RPA@r²SCAN gives Bi2CaO6 (No. 162) a formation energy per atom of -1.48 eV/atom.
r2SCAN gives AcAuO6Te (No. 149) (in the AcCuTeO6 lattice) a mean NN distance of 1.986 angstrom and an average nearest-neighbor distance at the 6-coordinate Au site of 2.126 angstrom.
GFN1-xTB (tight binding) gives 3C-SiC (F-43m) an average electron effective mass of 0.43 m₀. Experimentally, it has an electron mass of 0.32 m_e (3C, conductivity).
r2SCAN predicts that hcp Fe (uniaxial strain ∥ [1-100]: +1%) has a lattice constant a of 2.450 angstrom, a cell length c of 3.838 angstrom, a density of 9.352 g/cm3, a mean NN distance of 2.381 angstrom, a smallest first-neighbour distance of iron of 2.381 angstrom and a first-shell Fe bond distance (max.) of 2.450 angstrom. When unstrained Fe (α, Im-3m) is measured, the density is 7.87 g/cm³.
r2SCAN gives B6CNa (No. 38) (+3% isotropic strain within the (001) plane) (remark: doubtful) a mh* (harmonic average over directions) of 0.564 m₀.
r2SCAN gives Mg3SnSe2Te2 (R3m) (+1.2% biaxial strain in the (11-20) plane) a mh* (harmonic average over directions) of 0.507 m₀, a strain-induced change in total energy of 2.210 meV/atom and an average in-plane stress (tensile positive) of 1.178 GPa.
MACE-MPA-0 (machine-learned potential) predicts that Al4FeIr2 (No. 139) has a K0 of 177 GPa.
LDA gives half-Heusler TiCoAs (F-43m) a K0 of 194 GPa.